First-principles data

[evGW0@r²SCAN] Cs2HgSe (Fm-3m): calculated minimum vertical band gap = 3.056 eV
[DFT (PBEsol)] Cu2Ga3 (P-3m1), +2.25% uniaxial strain along [0001]: frequency of the lowest Γ-point optical mode (negative values denote imaginary frequencies) = 89.47 cm^-1
[MS-PBEl] Ti2NbAl5 (Pmmm): DOS near EF (about ±0.2 eV) = 0.400 states/eV per atom
[LDA (VWN)] ordered Ba1.5Sr0.5TeBr2 (Pm) (remark: doubtful: it includes the strain energy of another functional's geometry): energy of mixing ΔE_mix (reference states: Sr2TeBr2 and Ba2TeBr2, both in space group R-3m) = 3.237 meV atom⁻¹
[DFT (PBEsol)] AgRhSnS4 (Imma) (remark: doubtful): static εr = 15
[DFT (r2SCAN)] Ag4Sc (I4/m): out-of-plane (c-axis) ρλ product = 15.19 10⁻¹⁶ Ω m²
[LDA (VWN)] MnCu (P4/mmm), on the lattice of MnPd: net spin moment = 0.0 μB/atom
[DFT (r2SCAN)] CaFe2HfO6 (R3) (remark: not the ground state): ΔEf = -2.6 eV atom⁻¹
[hybrid DFT (HSE06)] Mg2CdZn3O6 (P3m1): volume = 10 Å³/atom
[hybrid DFT (HSE06)] HfV2N3 (P-6m2): ΔEf = -1.2 eV atom⁻¹
[DFT (PBEsol)] NaZnIrH6 (F-43m): hole eff. mass (directional harmonic avg.) = 0.659 m0
[r²SCAN+SOC] InSn (Pm-3m): volume = 27 Å³/atom
[hybrid DFT (HSE06)] half-Heusler MgNiSb (F-43m): DOS near EF (about ±0.2 eV) = 0.376 states/eV per atom, mean Fermi velocity ⟨vF⟩ = 8.612 10⁵ m/s
[DFT (r2SCAN)] ordered Mg0.5Zn0.5S (Pna2_1), biaxially strained by -0.5% in the (001) plane: frequency of the lowest Γ-point optical mode (negative values denote imaginary frequencies) = 75.16 cm^-1, relative permittivity εr (electronic contribution, averaged over directions) = 4.490, orientationally averaged refractive index in the long-wavelength limit = 2.119
[DFT (r2SCAN)] In5AlAs6 (P3m1), under uniaxial strain of -2.25% in the [1-100] direction: volume = 27 Å³/atom
[CHGNet 0.3.0 (machine-learned potential)] LaCuSnS3 (P2_1/m), biaxially strained by -2% in the (001) plane: volume = 24 Å³/atom
[TM] Ba6In2ON (Fm-3m): volume = 33 Å³/atom
[rev-vdW-DF2] ordered LaW2Si0.5Ge1.5C (I4mm): DOS near EF (about ±0.4 eV) = 0.466 states/eV per atom
[r²SCAN+D3(BJ)] ZrTiPtSe6 (P3m1): ΔEf = -1.1 eV atom⁻¹
[DFT (r2SCAN)] AgHg2InSe4 (I-42m): volume = 29 Å³/atom
[DFT (PBEsol)] InAl2Ga4P4Sb3 (Cm): bulk modulus B = 65 GPa
[MS0] Sc2GeS (R-3m): volume = 20 Å³/atom
[hybrid DFT (HSE06)] Pd6CuAu2Zn3 (Cmmm): volume = 15 Å³/atom
[DFT-LDA] FeSi2 (Fm-3m), +1.2% biaxial strain in the (001) plane: DOS near EF (about ±0.2 eV) = 0.843 states/eV per atom, mean Fermi velocity ⟨vF⟩ = 4.152 10⁵ m/s, strain energy = 1.562 meV atom⁻¹, mean in-plane stress (negative in compression) = 1.873 GPa